Simulation summary

crystal & space group & system & functional & remark & defect formation energy [eV] \\
\hline
ordered In$_{0.5}$Ga$_{0.5}$P$_{0.25}$Sb$_{0.75}$ & Amm2 & neutral antisite Sb on the P sublattice ($\mathrm{Sb_{P}}$), 32 atoms per supercell, pure elements as reference & MS-B86bl & doubtful: it includes the strain energy of another functional's geometry & -0.01 \\
Al$_5$Ni$_3$PtTi & P1 & neutral Ni vacancy ($\mathrm{V_{Ni}}$) (next to 8 Al, 2 Ni and 2 Pt), 30 atoms per supercell, pure elements as reference & DFT-r2SCAN & - & 1.10 \\
ordered In$_{0.2}$Ga$_{0.4}$Al$_{0.4}$N & I4mm & neutral antisite Al on the Ga sublattice ($\mathrm{Al_{Ga}}$) (6-fold site), 50 atoms per supercell, pure elements as reference & r²SCAN+SOC & - & -2.51 \\
Sc$_4$Sb$_3$Se & Pmm2 & neutral Se vacancy ($\mathrm{V_{Se}}$), 32 atoms per supercell, pure elements as reference & r²SCAN+SOC & doubtful: it includes the strain energy of another functional's geometry & 5.00 \\
CdAuCsSe$_2$ & C2/m & neutral antisite Au on the Cd sublattice ($\mathrm{Au_{Cd}}$), 30 atoms per supercell, pure elements as reference & r²SCAN+D4 & - & 2.29 \\
IrTa$_8$ & I4/mmm & neutral Ta vacancy ($\mathrm{V_{Ta}}$) (8-fold site), Ta-rich case, periodic cell with 27 atoms & DFT-r2SCAN & - & 3.06 \\
Ni$_2$PdGe$_4$ & R$\bar{3}$m & neutral Ge vacancy ($\mathrm{V_{Ge}}$) (10-fold site), 28 atoms per supercell, pure elements as reference & DFT-HSE06 & doubtful: it includes the strain energy of another functional's geometry & 1.11 \\
Ba2Sc2O5 & Ima2 & neutral Cu interstitial, 36-atom cell, from the pure elements & DFT-r2SCAN & - & 2.96 \\
PtMo$_2$Ti$_3$ & P4/mmm & neutral antisite Pt on the Mo sublattice ($\mathrm{Pt_{Mo}}$), 24 atoms per supercell, pure elements as reference & r²SCAN+D3(BJ)-ATM & - & -2.57 \\
Pd$_3$ScMg$_2$ & P4/mmm & neutral Pd vacancy ($\mathrm{V_{Pd}}$) (next to 4 Mg, 6 Pd and 4 Sc), 24 atoms per supercell, pure elements as reference & MS-B86bl & doubtful: it includes the strain energy of another functional's geometry & 2.03 \\
Ga$_5$Cu$_6$Sc$_3$ & C2/m & neutral interstitial Sc ($\mathrm{Sc_{i}}$), 28 atoms per supercell, pure elements as reference & DFT-PBEsol & - & 0.74 \\
cubic Laves phase Cr$_2$Hf & - & neutral Cr vacancy ($\mathrm{V_{Cr}}$), Hf-rich case, periodic cell with 24 atoms & revTPSS & - & 3.77 \\
Ba2Mg17 & R-3m & neutral Mg vacancy (12-fold site), 38-atom cell, Ba-rich & MACE-MPA-0 (machine-learned potential) & - & 0.83 \\
calcium nitride chloride (Ca$_2$NCl) & P6$_3$/mmc & neutral N vacancy ($\mathrm{V_{N}}$), 32 atoms per supercell, pure elements as reference & DFT (LDA) & doubtful: it includes the strain energy of another functional's geometry & 4.34 \\
Zn$_5$MgSe$_2$Te$_4$ & P3m1 & neutral Se vacancy ($\mathrm{V_{Se}}$) (site 2 of 2), 36 atoms per supercell, pure elements as reference & DFT-PBEsol & - & 3.25 \\
W$_7$Nb & R$\bar{3}$m & neutral Nb vacancy ($\mathrm{V_{Nb}}$), Nb-rich case, periodic cell with 32 atoms & PET-OMAD-S (machine-learned potential) & - & 3.65 \\